Computed values

Within HSE06@PBE, the zinc-blende aluminum nitride (110) surface (d_slab = 20.1 Å) is found to have an E_vac − E_VBM of 6.56 eV. In experiments on AlN (P63mc), the ionisation energy is 9.5 eV (air-exposed epitaxial film, unchanged after sputter and anneal, synchrotron ARUPS).
In2GaAlO6 (space group Cm, #8) was studied in AM05, where its theoretical energy gap equals 1.80 eV.
MgAg3 (space group I4/mmm, #139) was studied in PW91, where its density of electronic states g(E) within roughly 0.2 eV on either side of the Fermi level equals 0.284 states/eV per atom and its average electron speed at the Fermi level equals 12.92 10⁵ m/s.
The (001) face of titanium dioxide(B) (space group C2/m, #12) (d_slab = 19.0 Å) was studied in HSE06, where its CBM depth below vacuum equals 3.98 eV. Measurements on TiO2 (rutile, P42/mnm) find an electron affinity of 4 eV (single crystal, derived from Au barrier height, assuming effective mass 9 m0, Au Schottky barrier).